Simulation summary

crystal & case & theory & E(cation, optimized) − E(cation, neutral geometry) [eV] \\
\hline
gaseous InMe3(thf) & name: trimethyl(tetrahydrofuran)indium & ωB97M-V//ωB97X-D3(BJ) & -1.17 \\